Relaxed structures from a DFT study of interstitial O near the interface of amorphous Al2O3 on amorphous In3GaZn2O8

They can include metastable forms and reference structures, such as a clean host or a free molecule. Learned potentials proposed many of the starting structures, and made any amorphous part.

A periodic cell (Al104Ga20In60O317Zn40), relaxed in HSE06:
541
Lattice="11 11 0 -11 11 0 0 0 26.1985" pbc="T T T"
O -3.452 9.473 0.243
O 7.542 9.466 0.233
O 0.333 10.066 0.203
O 0.331 21.056 0.2
In -2.76 3.52 0.401
In -2.75 14.528 0.396
O -5.465 7.192 0.615
O 5.536 7.19 0.614
In 2.589 3.748 0.664
In 2.589 14.752 0.653
Zn -4.061 11.232 0.804
Zn 6.927 11.223 0.791
Zn -7.393 11.332 0.772
Zn 3.595 11.338 0.761
O -1.747 5.158 1.029
Ga -5.252 5.31 1.043
O -1.749 16.171 1.026
Ga -5.253 16.306 1.046
In 3.466 7.467 1.091
O 1.314 7.714 1.131
In -1.609 9.092 1.078
O -5 14.193 1.138
O 5.997 14.186 1.125
In 3.465 18.465 1.099
O 1.307 18.706 1.134
In -1.62 20.079 1.078
O 3.876 5.222 1.416
In 0.106 6.011 1.41
O 3.877 16.222 1.413
In 0.113 16.996 1.421
Zn 0.059 2.405 1.611
Zn 0.063 13.41 1.612
O -1.814 2.249 1.707
O -7.729 9.666 1.75
O 3.272 9.673 1.742
O -1.809 13.261 1.71
O -7.692 13.024 1.921
O 3.3 13.031 1.915
Zn -9.668 9.705 1.953
Zn 1.335 9.712 1.951
O 1.06 3.958 2.269
O 1.055 14.978 2.266
O -1.527 7.485 2.395
O -5.13 11.127 2.429
O 5.866 11.124 2.421
O -1.529 18.483 2.405
O -2.132 10.494 2.584
O 8.867 10.483 2.582
O -10.129 11.782 2.571
O 0.87 11.795 2.578
O -4.462 5.668 2.749
Zn -2.521 5.718 2.729
Zn -2.52 16.72 2.73
In -5.629 13.125 2.773
In 5.368 13.121 2.765
O -4.461 16.668 2.75
O 3.913 7.261 3.146
O -7.092 7.259 3.152
Zn 4.131 5.165 3.421
Zn 4.135 16.165 3.422
Zn -2.118 2.691 3.544
Ga -0.664 11.08 3.512
Ga 10.336 11.072 3.502
Ga -8.644 12.523 3.479
Ga 2.357 12.533 3.483
Zn -2.116 13.696 3.546
O 0.579 6.487 3.599
In -6.744 9.425 3.59
O 0.261 9.434 3.636
In 4.26 9.432 3.58
O 0.575 17.492 3.616
O 0.261 20.429 3.648
O -1.552 4.477 4.024
O 7.166 12.947 3.953
O -3.831 12.951 3.958
O -1.551 15.482 4.027
Ga -0.787 7.722 4.107
Ga -0.792 18.726 4.117
O -4.863 8.924 4.197
O 6.137 8.926 4.192
In -3.736 10.691 4.162
In 7.26 10.693 4.158
O -6.257 14.499 4.179
O 4.747 14.496 4.169
In 0.658 4.421 4.306
Zn 2.321 7.087 4.298
O -7.478 11.324 4.297
O 3.527 11.334 4.29
In 0.656 15.424 4.314
Zn 2.318 18.086 4.306
O -0.966 1.454 4.62
In -4.557 6.897 4.589
In 6.436 6.897 4.579
O -0.961 12.467 4.628
O 2.676 5.252 4.833
O 2.675 16.251 4.834
O 1.774 2.561 4.887
O 1.774 13.571 4.893
O -2.45 7.132 4.99
O -2.458 18.131 4.996
O -8.068 8.681 5.247
O 2.943 8.685 5.233
Zn 1.189 9.48 5.393
Zn 1.177 20.475 5.415
O -2.176 10.165 5.606
O 8.805 10.155 5.611
In -4.686 13.875 5.623
In 6.305 13.876 5.616
O -4.134 4.988 5.679
O -4.135 15.986 5.677
O -0.154 8.085 5.885
O -0.175 19.091 5.906
Zn -6.662 11.489 6.049
O -4.642 11.484 6.003
Zn 4.33 11.498 6.048
O 6.347 11.487 6
In -2.031 4.955 6.06
In -2.034 15.961 6.064
In 3.112 3.867 6.225
In 3.102 14.888 6.247
O 0.121 4.851 6.278
O -5.839 6.923 6.259
O 5.177 6.934 6.263
O 0.116 15.854 6.288
Zn 1.158 1.577 6.531
In -1.844 12.036 6.504
In 9.15 12.03 6.495
Zn 1.157 12.595 6.542
O -6.482 13.377 6.605
O 4.504 13.388 6.607
O -2.897 2.932 6.753
In -2.108 8.392 6.837
O -2.889 13.938 6.764
In -2.138 19.385 6.837
O -9.871 10.642 6.903
O 1.153 10.656 6.875
Zn 0.376 6.565 7.063
In -7.114 8.232 7.129
In 3.893 8.238 7.122
Zn 0.364 17.568 7.078
Zn -5.139 5.461 7.31
Zn -5.134 16.463 7.308
O -0.413 2.06 7.471
O -0.41 13.052 7.502
O -1.653 6.392 7.635
O -6.672 10.262 7.6
O 4.324 10.267 7.596
O -1.662 17.402 7.644
O 2.126 2.803 7.757
O 2.116 13.826 7.78
O 1.787 7.753 7.861
O 1.765 18.746 7.89
O -3.82 8.724 7.957
O 7.181 8.726 7.997
In -4.546 10.743 8.009
In 6.448 10.741 8.007
O 4.17 4.696 8.062
O 4.162 15.706 8.074
Ga 0.926 9.46 8.224
Ga 0.911 20.453 8.26
O 8.367 11.545 8.415
O -2.631 11.551 8.427
In -6.991 13.507 8.693
In 4.005 13.511 8.7
O -0.82 9.103 8.764
O -4.187 4.807 8.917
O -5.037 12.705 8.937
O 5.955 12.702 8.93
In -3.22 13.778 8.866
In 7.779 13.756 8.855
O -4.179 15.816 8.918
O -0.827 20.145 8.87
In 0.352 2.984 9.11
In 0.351 14.004 9.133
Zn -2.372 5.574 9.247
O -6.616 7.987 9.211
O 4.38 8.003 9.219
Zn -2.371 16.597 9.264
O -1.577 3.821 9.726
Zn 2.231 7.503 9.814
In -4.448 8.114 9.849
O 1.818 9.626 9.839
In -7.026 10.061 9.85
In 3.957 10.068 9.842
O -1.575 14.844 9.751
Zn 2.227 18.493 9.845
In 6.549 8.133 9.901
O -9.16 9.616 9.854
In 4.779 5.213 10.023
O -7.699 12.018 9.956
O 3.285 12.02 9.954
In 4.776 16.216 10.037
O -4.914 10.14 10.172
O 6.066 10.165 10.183
In -1.755 11.118 10.239
In 9.269 11.062 10.216
O -0.106 1.269 10.315
Ga -0.884 8.057 10.329
O -0.11 12.293 10.343
O 1.765 3.78 10.384
O -2.521 7.181 10.403
O 1.729 14.795 10.448
O -2.519 18.187 10.441
Ga -0.878 19.069 10.432
O 0.483 6.911 10.637
Zn -9.445 11.428 10.652
Zn 1.547 11.439 10.667
O -6.426 14.262 10.7
O 4.563 14.261 10.701
O 0.493 17.922 10.704
Zn 5.936 12.626 10.92
Zn -5.068 12.662 10.932
O -3.043 12.712 10.919
O 7.96 12.662 10.896
O 3.162 6.309 11.031
O -5.016 6.494 11.132
O 5.971 6.479 11.138
O 3.174 17.314 11.065
O -1.193 9.516 11.512
Ga -8.058 13.842 11.557
Ga 2.941 13.859 11.582
O -1.199 20.518 11.611
In 1.358 5.334 11.847
In -1.819 2.959 11.901
In -1.808 14.001 11.941
In 1.361 16.353 11.934
O -7.275 9.513 12.005
O 3.706 9.525 12.006
Zn -3.168 6.415 12.16
Zn -3.158 17.404 12.184
In -6.53 7.461 12.294
In 4.435 7.458 12.275
O -8.905 12.367 12.282
O 2.095 12.378 12.304
O -0.175 3.957 12.454
O -3.044 4.556 12.649
O -0.238 15.078 12.56
O -4.789 8.524 12.738
O 6.194 8.521 12.679
O -5.647 12.198 12.69
O 5.35 12.213 12.689
O -3.06 15.565 12.718
O 2.863 4.155 12.836
Zn -5.483 10.312 12.783
Zn 5.5 10.321 12.773
O 2.889 15.166 12.868
O -0.985 1.379 13.311
Ga -1.101 8.979 13.299
O -0.973 12.419 13.31
Ga -1.103 19.974 13.419
O -2.321 7.593 13.506
O -2.323 18.574 13.547
Ga 0.836 1.459 13.575
In -8.541 9.42 13.645
In 2.442 9.448 13.645
Ga 0.848 12.487 13.614
O 0.599 8.396 13.732
O 0.613 19.387 13.788
O 0.828 5.681 13.99
O 3.36 7.514 13.989
O 3.415 18.526 14.018
O 0.891 16.696 14.107
Al -0.059 4.208 14.177
Ga -5.091 12.987 14.222
Ga 5.907 13.033 14.203
Al -3.488 4.203 14.316
O -5.369 14.826 14.275
O 5.679 14.874 14.263
Al -0.08 15.273 14.297
Zn 3.804 4.422 14.388
Al -3.556 15.198 14.363
Zn 3.844 15.461 14.41
O -9.624 10.972 14.52
O 1.349 10.974 14.546
O -3.291 13.414 14.488
O 7.716 13.402 14.46
In -3.878 8.52 14.604
In 7.043 8.46 14.567
O 0.932 2.875 14.747
O 6.328 10.421 14.666
O -4.627 10.476 14.679
O -1.583 9.946 14.823
O 0.93 13.905 14.773
Al 0.722 7.096 14.936
O 9.423 9.919 14.968
Al 0.737 18.123 15.039
O -1.551 4.463 15.104
In -1.827 12.096 15.229
In 9.153 12.059 15.226
O -1.53 15.518 15.322
O -3.716 5.688 15.383
O -3.785 16.643 15.42
O -7.893 9.412 15.713
O 3.039 9.371 15.708
Al 3.594 7.615 15.837
O 3.985 5.737 15.896
O -0.812 7.26 15.858
O 5.526 7.637 15.931
Al -7.345 7.653 15.861
O -5.753 12.549 15.948
O 5.245 12.564 15.92
O 4.061 16.783 15.919
Al -2.032 5.968 15.98
O -5.369 7.685 15.96
O -0.755 18.289 15.97
Al -2.168 17.189 16.101
O 1.883 6.873 16.209
Al 1.82 10.536 16.247
Al -9.152 10.551 16.202
O 2.99 3.506 16.294
Al -1.235 8.972 16.298
Al 6.128 11.048 16.276
Al -4.823 11.064 16.305
O 3.034 14.542 16.286
O 1.957 17.923 16.264
Al 5.687 5.82 16.411
Al -5.23 5.86 16.413
Al 1.226 2.633 16.511
O 7.997 8.118 16.461
Al 1.232 13.659 16.541
Al -1.249 19.964 16.5
O -2.917 8.484 16.625
O -0.608 2.053 16.702
Al 2.346 5.185 16.697
O -0.611 13.101 16.703
Al 2.398 16.216 16.701
O -3.149 11.426 16.794
O 7.797 11.404 16.772
O 0.285 9.734 16.92
O -8.931 12.136 16.891
O 2.068 12.147 16.863
O 0.418 20.724 16.95
O 0.638 4.317 17.025
Al -6.473 13.852 16.954
Al 4.553 13.868 16.953
O 0.689 15.365 17.025
Al -1.249 14.71 17.235
O -5.314 15.17 17.247
O 5.741 15.185 17.236
Al -1.218 3.596 17.364
O 5.497 9.819 17.37
O -5.46 9.851 17.405
Al 6.477 8.206 17.468
Al -4.446 8.278 17.499
O -2.105 5.182 17.568
O -2.146 16.274 17.659
O 8.047 13.9 17.814
O -2.975 13.951 17.773
O -7.142 7.785 17.886
O 3.817 7.753 17.858
O -4.379 6.421 17.976
O -4.473 17.38 17.989
Al -3.732 4.466 18.123
Al -3.776 15.494 18.122
O 2.59 10.272 18.206
O -1.811 20.158 18.241
Al 4.076 9.403 18.327
O -8.313 10.318 18.288
Al 7.903 12.239 18.318
Al -3.082 12.3 18.324
O 2.52 5.318 18.447
Al -6.853 9.422 18.367
O 4.211 13.033 18.446
O -6.788 13.05 18.469
O 2.555 16.332 18.458
Al 1 20.694 18.64
Al 0.826 9.647 18.657
Al 2.541 12.143 18.695
Al -8.42 12.176 18.72
O 1.436 13.601 18.749
O 1.44 2.596 18.798
Al 2.674 6.978 18.947
Al 2.694 17.995 18.946
Al 1.091 15.393 19.038
Al 1.082 4.397 19.084
O -0.794 14.547 19.098
O -0.782 3.531 19.168
O 1.307 8.033 19.162
O 6.713 8.52 19.233
O 6.464 11.623 19.154
O -4.523 11.664 19.162
O 1.301 19.051 19.184
O -4.195 8.564 19.257
O -0.861 9.135 19.264
O -0.821 20.193 19.292
O 0.032 5.796 19.449
O -1.684 11.939 19.35
O 9.319 11.969 19.368
O 0.055 16.785 19.439
Al -0.098 1.894 19.523
O 0.776 11.246 19.52
Al -0.13 12.905 19.467
O -10.226 11.226 19.566
Al -3.806 6.833 19.703
Al -3.816 17.822 19.701
O -3.516 4.774 19.876
Al -1.576 5.078 19.931
Al -0.357 7.482 19.907
O -3.537 15.794 19.883
Al -1.589 16.073 19.86
Al -0.322 18.418 19.926
O -2.092 6.844 20.026
Al -5.917 12.594 19.98
Al 5.067 12.576 19.963
O -2.079 17.874 19.998
O 4.489 9.406 20.127
O -6.462 9.409 20.16
Al -1.533 10.409 20.241
Al -4.624 10.04 20.286
Al 6.343 10.011 20.26
Al 9.446 10.502 20.297
O 3.326 11.929 20.396
O -7.66 11.951 20.433
O 3.408 6.807 20.54
O 3.407 17.834 20.551
O 1.816 4.343 20.903
O -5.09 6.428 20.881
O 5.91 6.431 20.902
O 1.825 15.341 20.882
O 7.946 10.221 21.038
O -5.099 13.882 20.983
O 5.895 13.871 20.967
O -3.036 10.253 21.057
O 0.431 12.946 21.221
O 0.435 1.93 21.268
Al -6.186 7.812 21.306
Al 4.795 7.809 21.275
Al -4.883 15.68 21.335
Al 6.117 15.672 21.326
Al 0.938 11.235 21.421
O -5.434 11.415 21.382
O 5.549 11.406 21.367
O -8.92 9.853 21.543
O 2.055 9.863 21.537
Al -7.208 10.541 21.479
Al 3.768 10.529 21.462
Al -10.038 11.223 21.468
O -1.182 4.668 21.614
Al 2.919 5.531 21.643
O 0.123 7.471 21.621
O -1.196 15.688 21.574
Al 2.921 16.527 21.624
O 0.127 18.485 21.622
O 10.41 10.428 21.727
O -0.602 10.452 21.715
O 6.128 8.839 21.941
O -4.844 8.83 21.975
Al 1.352 3.13 22.091
Al 1.347 14.129 22.063
O 4.331 4.607 22.221
O 4.337 15.609 22.209
Al -4.5 12.723 22.312
Al 6.488 12.712 22.301
Al 1.672 8.19 22.38
Al 1.693 19.18 22.392
Al 0.078 5.79 22.506
Al 0.074 16.776 22.489
O -7.398 8.283 22.597
O 3.591 8.286 22.574
Al -3.458 9.62 22.646
Al 7.514 9.605 22.637
O -2.841 13.329 22.689
O 8.151 13.319 22.686
O -3.843 4.878 22.837
O 1.849 6.333 22.794
O -3.841 15.879 22.841
O 1.846 17.322 22.778
Al -2.191 4.145 22.975
O -8.268 13.449 23.027
O 2.728 13.452 23.008
Al -2.184 15.15 22.957
O 0.6 4.072 23.33
O -7.033 10.949 23.287
O 3.952 10.947 23.272
O 0.583 15.063 23.306
Al -0.566 10.037 23.407
O -9.994 11.436 23.421
O 0.986 11.455 23.41
O -2.06 19.923 23.443
Al -0.582 21.006 23.424
O -2.04 8.937 23.454
O 6.99 11.103 23.538
Al -6.878 14.426 23.524
Al 4.119 14.425 23.511
O -3.995 11.114 23.555
O -1.235 5.915 23.737
O -5.435 13.412 23.693
O 5.559 13.407 23.682
O -1.234 16.911 23.721
O 0.719 8.841 23.852
Al -8.366 11.883 23.881
Al 2.618 11.884 23.859
O 0.717 19.825 23.853
O -6.028 6.448 24.103
O 4.964 6.448 24.105
Al -4.477 5.785 24.241
Al -6.89 7.915 24.224
Al 4.098 7.914 24.203
Al -4.487 16.777 24.24
Al -5.604 10.818 24.336
Al 5.379 10.814 24.321
Al -2.454 12.553 24.256
Al 8.547 12.551 24.254
Al -1.79 7.414 24.395
Al -1.799 18.4 24.391
O 9.814 11.334 24.544
O -1.674 3.374 24.597
O -1.187 11.344 24.554
O -1.672 14.384 24.596
O -3.483 7.15 24.826
O -5.656 9.118 24.817
O 5.343 9.112 24.794
O -3.49 18.14 24.822
Al 0.065 3.826 24.967
Al 0.067 14.828 24.954
O 2.779 8.055 25.343
Al 0.512 11.598 25.347
O -7.006 14.389 25.308
O 3.994 14.392 25.297
O 2.777 19.047 25.349
Al 0.516 0.588 25.351
O 2.329 11.607 25.534
O -4.407 4.655 25.6
Al 0.98 8.418 25.613
O -8.668 11.604 25.551
O -3.551 12.803 25.642
O 7.445 12.796 25.633
Al -5.329 13.581 25.593
Al 5.664 13.572 25.583
O -4.416 15.647 25.599
Al 0.976 19.407 25.618
O 0.427 2.303 25.848
O -0.775 7.785 25.778
Al -4.491 8.23 25.817
Al 6.5 8.225 25.806
O -5.824 11.765 25.826
O 5.169 11.758 25.814
O 0.434 13.313 25.849
O -0.785 18.785 25.77
O 1.013 4.915 25.978
O 1.015 15.919 25.964
